With DFT (PBEsol), we obtain for a neutral platinum vacancy (V_Pt) (site 4 of 4) in Pt9Zn2Sn (space group P4/mmm) (24-atom cell) a density of states within about 0.4 eV of the Fermi energy of 0.678 states/eV per atom.
Calculations on RbBr2Cl (space group P-1) with DFT (PBEsol) yield a lattice parameter a of 6.143 Å, a b-axis length of 7.334 Å and a unit-cell parameter c of 8.681 Å.